TaMoCN (space group P3m1) | DFT (PBE) | volume: 11 Å³ per atom
TbCoBeSi (space group #63) | DFT (PBE) | volume: 15 Å³ per atom